First-principles data

Within r2SCAN+rVV10, a 4-atom Rh cluster on the bare α-Al$_2$O$_3$(0001) surface (lowest flat-lying form) (remark: the flat form isn't level) is found to have a shortest Rh-Rh distance within the cluster of 2.36 Å, a shortest distance to a surface O atom of 2.21 Å, a net Bader charge on the cluster of -0.25 e, a net Hirshfeld spin moment on the cluster of 4.0 μB and an adhesion energy against the free cluster frozen in this shape (positive if bound) of 4.86 eV. An H atom (neighbours Zn at 1.75 Å (which has 4 O), In at 2.10 Å (4 O); nearest O at 2.29 and 2.43 Å) at interstitial H (charge 0; as H on metal; nearest metals Zn at 1.7 Å, In at 2.1 Å, In at 3.0 Å, In at 3.1 Å and In at 3.2 Å) in indium zinc oxide (amorphous, 5 In per 1 Zn) was studied in LAK on r2SCAN geometries (remark: a learned potential made the glass; the structure isn't a minimum in HSE06; this form is never the stable one in HSE06), where its isotropic ¹H hyperfine coupling equals 613 MHz, its principal ¹H hyperfine value (smallest in size) equals 612 MHz, its principal ¹H hyperfine value (middle in size) equals 613 MHz and its principal ¹H hyperfine value (largest in size) equals 615 MHz. A surface Ru atom (bonded to 6 Al and 4 Ru, and to Zn of the adsorbate; 0.1 Å above the adsorbate-free surface's top heavy atom; one of 2 alike) beside intact adsorbed ZnMe2 on pristine RuAl(110) (coverage 1.00 per nm²) was studied in RPBE ΔSCF on r2SCAN+rVV10 geometries (remark: its lab check passed, but had no case like this; at best metastable, as a reacted form is lower), where its core-level Ru 3d5/2 binding-energy shift (relative to the substrate's own line) equals 0.11 eV. P on O's site in ZnInGaO4 (R3m) (on the 3a site with 3 Ga neighbours at a mean 1.91 Å) was studied in HSE (remark: a lower state may be missing; the host's gap may be too narrow; not checked against measurements), where its transition level above valence band (+3/+1) equals 1.95 eV and its transition level below conduction band (+3/+1) equals 1.09 eV. Within r2SCAN+rVV10, HNEtMe adsorbed on Si(100)-(2×1), with one Cl on each dimer atom (coverage 0.85 per nm², intact) is found to have a shortest nonbonded distance from adsorbate N to surface Cl of 3.23 Å. Within a mean-field microkinetic model on rev-vdW-DF2 (worse than guessing on published processes), thermal-mode ALD Mo on Mo(110) (precursor: Mo(CH$_2$CHCH$_2$)$_4$, co-reactant: HCOOH) (doses: 10 Pa for 2 s then 100 Pa for 10 s, with 5 s purges) (remark: this model missed its lab check; the precursor already loosens a ligand as it lands; the model has no sink for the precursor's carbon, so any that stays limits growth; saturation is unsure, as dense layers rebuild the surface; self-limited growth) is found to have a net Mo growth per cycle (400 °C) of 1.2 atoms/nm². Within r2SCAN with semicore states, the 42 Zn atoms in amorphous In-Ga-Zn oxide (In:Ga:Zn = 1:3:6) (defect-free, quenched sample 2) (remark: such values missed their lab check; a learned potential made the glass) is found to have a mean size of the quadrupole coupling C_Q of ⁶⁷Zn (over all) of 22.5 MHz, a mean size of the quadrupole coupling C_Q of ⁶⁷Zn (over the 28 bonded to 4 O) of 23.0 MHz and a mean size of the quadrupole coupling C_Q of ⁶⁷Zn (over the 12 bonded to 5 O) of 16.1 MHz. a single gas-phase pair of neutral V and Pt atoms (lowest electronic state found, relative to the separate atoms) was studied in scalar-relativistic LDA (remark: not checked against measurements; lacks spin-orbit coupling, which matters here), where its interaction energy (1.6 Å apart) equals 0.349 eV, its interaction energy (1.8 Å apart) equals -4.276 eV and its interaction energy (2 Å apart) equals -5.570 eV.